First-principles data

| crystal | space group | system | functional | result |
|---|---|---|---|---|
| ZrIrCuAl | F-43m | (110) surface, 6.6 Å film | MS1 | density of states N(E) averaged over approximately EF ± 0.2 eV 0.593 states/eV per atom |
| Ba2LaRhO6 | Fm-3m | (110) surface, 12.0 Å film | DFT-r2SCAN | density of states N(E) averaged over approximately EF ± 0.2 eV 0.290 states/eV per atom; spin polarisation near the Fermi level -99.93 %; maximum site-projected spin moment 1.080 μ_B |